DFT results

rev-vdW-DF2 predicts that the N penetration TS at Ti$_5$Si$_3$(0001) (Si/Ti-terminated) (4.2 N nm⁻² adsorbed layer with 2 atoms per cell, most weakly bound atom, between its lowest-energy site at depth 0 to 2.15 Å and that at depth 2.15 to 4.3 Å, other atoms of the layer left on the surface) has a height of the nitrogen atom over the uppermost atoms of the pristine surface of -2.54 angstrom, a r(N–nearest Ti) of 1.88 angstrom, a distance d_N–N to the nearest neighbouring N of the overlayer of 3.27 angstrom and an AIM atomic charge q_N of -1.46 e.